compound & symmetry & functional & remark & result \\
\hline
orthorhombic MgNiSi & Pnma, #62 & MACE-MPA-0 (machine-learned potential) & - & isotropic shear modulus μ (Hill approximation) 51.00 GPa; VRH Young's modulus 131.8 GPa; Poisson's ratio from the Hill-averaged bulk and shear moduli 0.292; longitudinal wave speed c$_L$ in a polycrystal 6.356 km/s; polycrystalline transverse sound velocity 3.443 km/s; Debye temperature from elastic constants 471.3 K \\
hexagonal N$_3$Ta$_2$W & P$\bar{6}$m2, #187 & PET-OMat-S (machine-learned potential) & - & isotropic shear modulus μ (Hill approximation) 195.2 GPa; VRH Young's modulus 492.3 GPa; elastic stiffness constant C$_{11}$ 625.8 GPa; elastic stiffness constant C$_{12}$ 202.9 GPa; elastic stiffness constant C$_{13}$ 188.8 GPa; elastic stiffness constant C$_{33}$ 683.2 GPa \\
monoclinic AlNb$_2$W$_5$ & Pm, #6 & MACE-MPA-0 (machine-learned potential) & - & isotropic shear modulus μ (Hill approximation) 91.60 GPa; VRH Young's modulus 247.2 GPa; maximum zone-centre phonon frequency ω$_{max}$ of the modelled cell 281.5 cm-1; Poisson's ratio from the Hill-averaged bulk and shear moduli 0.349; longitudinal wave speed c$_L$ in a polycrystal 5.238 km/s; polycrystalline transverse sound velocity 2.521 km/s \\
Pb2SnSSe2 & Imm2 & PET-OMAD-S (machine-learned potential) & - & isotropic shear modulus μ (Hill approximation) 22.69 GPa; VRH Young's modulus 59.21 GPa; Poisson's ratio from the Hill-averaged bulk and shear moduli 0.305; longitudinal wave speed c$_L$ in a polycrystal 3.288 km/s; polycrystalline transverse sound velocity 1.742 km/s; Debye temperature from elastic constants 193.8 K \\
monoclinic In$_2$Se$_4$Te$_4$Zn$_5$ & C2, #5 & PET-OMAD-S+D3(BJ) (machine-learned potential) & - & isotropic shear modulus μ (Hill approximation) 21.45 GPa; VRH Young's modulus 55.87 GPa; maximum zone-centre phonon frequency ω$_{max}$ of the modelled cell 241.9 cm-1; E$_{mix}$ (ref. Zn$_5$In$_2$Se$_8$ and Zn$_5$In$_2$Te$_8$, both I$\bar{4}$m2) 15.19 meV per atom; Poisson's ratio from the Hill-averaged bulk and shear moduli 0.302; longitudinal wave speed c$_L$ in a polycrystal 3.596 km/s \\
tetragonal I$_6$PdRb$_2$ & I4/m, #87 & SevenNet-0 (machine-learned potential) & doubtful & isotropic shear modulus μ (Hill approximation) 2.09 GPa; VRH Young's modulus 5.83 GPa; elastic stiffness constant C$_{11}$ 12.25 GPa; elastic stiffness constant C$_{12}$ 7.31 GPa; elastic stiffness constant C$_{13}$ 8.15 GPa; elastic stiffness constant C$_{33}$ 11.41 GPa \\
Ta5Nb6Pd & Immm & MACE-MPA-0 (machine-learned potential) & - & isotropic shear modulus μ (Hill approximation) 46.84 GPa; VRH Young's modulus 130.1 GPa; Poisson's ratio from the Hill-averaged bulk and shear moduli 0.388; longitudinal wave speed c$_L$ in a polycrystal 4.612 km/s; polycrystalline transverse sound velocity 1.971 km/s; Debye temperature from elastic constants 253.0 K \\
monoclinic AuCu$_2$In$_4$ & C2/m, #12 & PET-MAD-S 1.6 (machine-learned potential) & - & isotropic shear modulus μ (Hill approximation) 21.91 GPa; VRH Young's modulus 59.72 GPa; Poisson's ratio from the Hill-averaged bulk and shear moduli 0.363; longitudinal wave speed c$_L$ in a polycrystal 3.362 km/s; polycrystalline transverse sound velocity 1.561 km/s; Debye temperature from elastic constants 190.7 K \\
monoclinic AlSbTi$_4$ & C2/m, #12 & MACE-MPA-0 (machine-learned potential) & - & isotropic shear modulus μ (Hill approximation) 56.13 GPa; VRH Young's modulus 145.9 GPa; Poisson's ratio from the Hill-averaged bulk and shear moduli 0.299; longitudinal wave speed c$_L$ in a polycrystal 6.029 km/s; polycrystalline transverse sound velocity 3.225 km/s; Debye temperature from elastic constants 413.5 K \\
trigonal CaO$_8$Zn$_7$ & P3m1, #156 & PBEsol & - & isotropic shear modulus μ (Hill approximation) 34.30 GPa; VRH Young's modulus 94.74 GPa; elastic stiffness constant C$_{11}$ 182.8 GPa; elastic stiffness constant C$_{12}$ 115.7 GPa \\
orthorhombic Ag$_2$SeSnTe$_2$ & Cmc2$_1$, #36 & PBEsol & - & isotropic shear modulus μ (Hill approximation) 12.44 GPa; VRH Young's modulus 34.29 GPa; Poisson's ratio from the Hill-averaged bulk and shear moduli 0.378; longitudinal wave speed c$_L$ in a polycrystal 3.232 km/s; polycrystalline transverse sound velocity 1.432 km/s; Debye temperature from elastic constants 154.0 K \\
B2 RhAl & Pm-3m & MACE-MPA-0 (machine-learned potential) & - & isotropic shear modulus μ (Hill approximation) 103.8 GPa; VRH Young's modulus 266.2 GPa; elastic stiffness constant C$_{11}$ 318.8 GPa; elastic stiffness constant C$_{12}$ 146.2 GPa; elastic stiffness constant C$_{44}$ 117.4 GPa; Poisson's ratio from the Hill-averaged bulk and shear moduli 0.282 \\
orthorhombic BeS$_2$Zn & Pmn2$_1$, #31 & PBEsol & - & isotropic shear modulus μ (Hill approximation) 47.00 GPa; VRH Young's modulus 119.4 GPa; Poisson's ratio from the Hill-averaged bulk and shear moduli 0.270; longitudinal wave speed c$_L$ in a polycrystal 6.554 km/s; polycrystalline transverse sound velocity 3.678 km/s; Debye temperature from elastic constants 478.2 K \\
orthorhombic AsBa$_2$BiHg & Cmc2$_1$, #36 & PBEsol & - & isotropic shear modulus μ (Hill approximation) 17.81 GPa; VRH Young's modulus 45.71 GPa; Poisson's ratio from the Hill-averaged bulk and shear moduli 0.283; longitudinal wave speed c$_L$ in a polycrystal 2.837 km/s; polycrystalline transverse sound velocity 1.560 km/s; Debye temperature from elastic constants 159.1 K \\
tetragonal Hf$_4$PdPt & P4/mmm, #123 & PET-OMat-S (machine-learned potential) & - & isotropic shear modulus μ (Hill approximation) 47.40 GPa; VRH Young's modulus 127.7 GPa; elastic stiffness constant C$_{11}$ 212.6 GPa; elastic stiffness constant C$_{12}$ 107.0 GPa; elastic stiffness constant C$_{13}$ 121.1 GPa; elastic stiffness constant C$_{33}$ 148.9 GPa \\
monoclinic Al$_2$Co$_2$Ni$_2$TaTi & Cm, #8 & EAM (force field) & doubtful: it relaxed to a cell whose proportions differ from the given one's by over 8% & isotropic shear modulus μ (Hill approximation) 34.18 GPa; VRH Young's modulus 94.26 GPa; maximum zone-centre phonon frequency ω$_{max}$ of the modelled cell 346.6 cm-1; Poisson's ratio from the Hill-averaged bulk and shear moduli 0.379; longitudinal wave speed c$_L$ in a polycrystal 4.760 km/s; polycrystalline transverse sound velocity 2.103 km/s \\
tetragonal Br$_4$CsH$_2$K & I422, #97 & r2SCAN & - & isotropic shear modulus μ (Hill approximation) 4.11 GPa; VRH Young's modulus 11.08 GPa; E$_{mix}$ (ref. KHBr$_2$ and CsHBr$_2$, both I4/mcm) 15.88 meV per atom; Poisson's ratio from the Hill-averaged bulk and shear moduli 0.346 \\
LaZnSi & P63/mmc & SevenNet-l3i5 (machine-learned potential) & - & isotropic shear modulus μ (Hill approximation) 30.20 GPa; VRH Young's modulus 79.27 GPa; elastic stiffness constant C$_{11}$ 122.5 GPa; elastic stiffness constant C$_{12}$ 53.83 GPa; elastic stiffness constant C$_{13}$ 52.49 GPa; elastic stiffness constant C$_{33}$ 83.95 GPa \\
rhombohedral Al$_2$CaPt$_7$Sr$_2$ & R$\bar{3}$m, #166 & PET-OMAD-S (machine-learned potential) & - & isotropic shear modulus μ (Hill approximation) 54.15 GPa; VRH Young's modulus 142.2 GPa; elastic stiffness constant C$_{11}$ 202.4 GPa; elastic stiffness constant C$_{12}$ 88.41 GPa; elastic stiffness constant C$_{13}$ 85.03 GPa; elastic stiffness constant C$_{33}$ 218.7 GPa \\
YTlSeTe & P-6m2 & PET-OMAD-S (machine-learned potential) & - & isotropic shear modulus μ (Hill approximation) 20.18 GPa; VRH Young's modulus 51.42 GPa; elastic stiffness constant C$_{11}$ 60.51 GPa; elastic stiffness constant C$_{12}$ 23.71 GPa; elastic stiffness constant C$_{13}$ 26.86 GPa; elastic stiffness constant C$_{33}$ 66.31 GPa \\
monoclinic AgCu$_8$Pt$_3$ & C2/m, #12 & EAM (force field) & - & isotropic shear modulus μ (Hill approximation) 38.46 GPa; VRH Young's modulus 105.6 GPa; Poisson's ratio from the Hill-averaged bulk and shear moduli 0.373; longitudinal wave speed c$_L$ in a polycrystal 3.771 km/s; polycrystalline transverse sound velocity 1.696 km/s; Debye temperature from elastic constants 245.8 K \\
tetragonal CoIrLaP$_2$ & I$\bar{4}$m2, #119 & PET-OMat-S (machine-learned potential) & - & isotropic shear modulus μ (Hill approximation) 29.38 GPa; VRH Young's modulus 81.31 GPa; elastic stiffness constant C$_{11}$ 221.1 GPa; elastic stiffness constant C$_{12}$ 92.32 GPa; elastic stiffness constant C$_{13}$ 84.92 GPa; elastic stiffness constant C$_{33}$ 128.4 GPa \\
tetragonal AlCa$_4$Zn & P4/mmm, #123 & MACE-MPA-0 (machine-learned potential) & - & isotropic shear modulus μ (Hill approximation) 17.44 GPa; VRH Young's modulus 42.05 GPa; elastic stiffness constant C$_{11}$ 47.55 GPa; elastic stiffness constant C$_{12}$ 8.85 GPa; elastic stiffness constant C$_{13}$ 16.61 GPa; elastic stiffness constant C$_{33}$ 35.20 GPa \\
monoclinic BiSb$_3$Se$_4$Te$_2$ & Cm, #8 & PET-OMat-S+D3(BJ) (machine-learned potential) & - & isotropic shear modulus μ (Hill approximation) 19.38 GPa; VRH Young's modulus 49.13 GPa; Poisson's ratio from the Hill-averaged bulk and shear moduli 0.267 \\
monoclinic C$_2$Hf$_2$NZr & Cm, #8 & SevenNet-l3i5 (machine-learned potential) & - & isotropic shear modulus μ (Hill approximation) 140.6 GPa; VRH Young's modulus 351.6 GPa; maximum zone-centre phonon frequency ω$_{max}$ of the modelled cell 673.9 cm-1; E$_{mix}$ (ref. Zr$_3$C$_2$N and Hf$_3$C$_2$N, both P$\bar{3}$m1) 1.529 meV per atom; Poisson's ratio from the Hill-averaged bulk and shear moduli 0.251; longitudinal wave speed c$_L$ in a polycrystal 6.271 km/s \\
Ti2Au2Al3Ga & Fmmm & PET-MAD-S 1.6 (machine-learned potential) & - & isotropic shear modulus μ (Hill approximation) 55.67 GPa; VRH Young's modulus 143.9 GPa; maximum zone-centre phonon frequency ω$_{max}$ of the modelled cell 347.3 cm-1; E$_{mix}$ (ref. TiAuAl$_2$ and TiAuGa$_2$, both P4/mmm) 0.435 meV per atom; Poisson's ratio from the Hill-averaged bulk and shear moduli 0.292; longitudinal wave speed c$_L$ in a polycrystal 4.721 km/s \\
hexagonal Al$_2$As$_2$Sr & P6$_3$/mmc, #194 & PBEsol & - & isotropic shear modulus μ (Hill approximation) 38.82 GPa; VRH Young's modulus 95.60 GPa; elastic stiffness constant C$_{11}$ 113.7 GPa; elastic stiffness constant C$_{12}$ 33.35 GPa; elastic stiffness constant C$_{13}$ 32.12 GPa; elastic stiffness constant C$_{33}$ 111.0 GPa \\
trigonal Ba$_4$Bi$_4$GaIn$_3$ & P3m1, #156 & PET-MAD-S 1.6 (machine-learned potential) & - & isotropic shear modulus μ (Hill approximation) 14.61 GPa; VRH Young's modulus 38.12 GPa; elastic stiffness constant C$_{11}$ 57.89 GPa; elastic stiffness constant C$_{12}$ 20.67 GPa; elastic stiffness constant C$_{13}$ 25.99 GPa; elastic stiffness constant C$_{33}$ 36.89 GPa \\
hexagonal Co$_3$Nb$_4$ & P6/mmm, #191 & PET-OMat-S (machine-learned potential) & - & isotropic shear modulus μ (Hill approximation) 86.37 GPa; VRH Young's modulus 224.6 GPa; elastic stiffness constant C$_{11}$ 327.1 GPa; elastic stiffness constant C$_{12}$ 113.7 GPa; elastic stiffness constant C$_{13}$ 109.2 GPa; elastic stiffness constant C$_{33}$ 369.3 GPa \\
CrIr5 & P4/mmm & PET-OMat-S (machine-learned potential) & - & isotropic shear modulus μ (Hill approximation) 196.4 GPa; VRH Young's modulus 487.3 GPa; elastic stiffness constant C$_{11}$ 618.9 GPa; elastic stiffness constant C$_{12}$ 113.5 GPa; elastic stiffness constant C$_{13}$ 207.3 GPa; elastic stiffness constant C$_{33}$ 521.6 GPa \\
Pd3InSn & C2/m & SevenNet-0 (machine-learned potential) & - & isotropic shear modulus μ (Hill approximation) 19.24 GPa; VRH Young's modulus 54.73 GPa; Poisson's ratio from the Hill-averaged bulk and shear moduli 0.422; longitudinal wave speed c$_L$ in a polycrystal 3.724 km/s; polycrystalline transverse sound velocity 1.364 km/s; Debye temperature from elastic constants 176.8 K \\
tetragonal Ag$_2$S$_4$SnZn & I$\bar{4}$2m, #121 & PBEsol & - & isotropic shear modulus μ (Hill approximation) 18.90 GPa; VRH Young's modulus 51.76 GPa; elastic stiffness constant C$_{11}$ 77.07 GPa; elastic stiffness constant C$_{12}$ 57.80 GPa; elastic stiffness constant C$_{13}$ 59.53 GPa; elastic stiffness constant C$_{33}$ 90.20 GPa \\